{"compound": "Zn₂HfSiO₆", "space_group": "R3", "method": "r2SCAN+D3(BJ)-ATM", "volume [Å³ per atom]": 9.9}